Computed values

Task: estimate the GGA-PBEsol result for CsCl-type RhSm(110) (film thickness 9.7 Å).
Answer: vacuum work function 3.0 eV

Q: What does DFT-LDA give for the point defect Sc_{Mg} (4-fold site) in trigonal Mg₃Nb₆O₁₁ (P3̄m1) (1/6 substitution) (remark: doubtful: it includes the strain energy of another functional's geometry)?
A: The substitution energy is -1.1 eV.

Q: What does HSE12 give for the (001) surface of Cr2AgS4 (C2/m) (10.5 Å film)?
A: The net spin moment is 0.4 μ_B/atom.

Task: estimate the DFT-LDA result for tetragonal Na₂RbSe₄Ta(100) (I4̄2m) (film thickness 15.1 Å).
Answer: IP 5.9 eV

Q: What does HISS give for orthorhombic Ag₂InMg₈(010) (Imm2) (film thickness 7.1 Å)?
A: The calculated Eg is 0.0 eV.

Task: estimate the GGA-PBEsol result for monoclinic Al₃AsGa₂Sb₄(010) (Cm) (film thickness 4.3 Å).
Answer: CBM depth below vacuum 3.8 eV

Task: estimate the r²SCAN result for Cu substituting for Si in Zr2Si (I4/mcm) (1 in 8).
Answer: unit cell dimension a 6.614 Å, c 5.321 Å, doped-site bond distance d_avg, averaged over the 10 nearest neighbours 2.798 Å and volumetric strain based on volume per atom -0.037 %

Q: What does AM05 give for monoclinic NiRhTa₂V₄ (Pm)?
A: The density of states within about 0.4 eV of the Fermi energy is 1.085 states/eV per atom.